With a calculation of Ce³⁺'s light (r2SCAN+U ΔSCF and a learned potential's force constants), we obtain for LiSrGaN2 in C2/m, No. 12 (site: Sr2) a width of each of the two Ce³⁺ emission bands at room temperature of 223 meV.

Calculations on Ba2Mg(BO3)2 in R-3m, No. 166 with a calculation of Ce³⁺'s light (r2SCAN+U ΔSCF and a learned potential's force constants) yield a width of each of the two Ce³⁺ emission bands at room temperature of 497 meV.